Computed values

When an In atom (bonded to 5 O; 3.79 Å from the defect) at an O vacancy (charge 0; the missing O was bonded to 3 In; nearest metals In at 1.6 Å, In at 1.8 Å, In at 2.3 Å, Ga at 3.6 Å and In at 3.8 Å) in amorphous In-Ga oxide (In:Ga = 3:1) is calculated with r2SCAN meta-GGA (remark: such values missed their lab check, which had only other elements; a learned potential made the glass), the ¹¹⁵In C_Q is -300 MHz and the electric-field-gradient (EFG) asymmetry η is 0.56. When an In atom (bonded to 5 O; to 6 O without the defect; 2.43 Å from the defect) at an O vacancy with one H 2.5 Å away (charge -1; as H on metal; the missing O was bonded to 4 In; the metals nearest to the vacant site are In at 1.6 Å, In at 1.9 Å, In at 2.4 Å, In at 2.6 Å and Zn at 3.6 Å) in amorphous InZnO_x (In/Zn = 2/1) is calculated with r2SCAN meta-GGA (remark: such values missed their lab check, which had only other elements; a learned potential made the glass; it may ionize in a larger cell; metals trap two of the electrons, and in HSE06 such forms are almost never as stable as charge +1), the ¹¹⁵In C_Q is -58 MHz and the electric-field-gradient (EFG) asymmetry η is 0.83.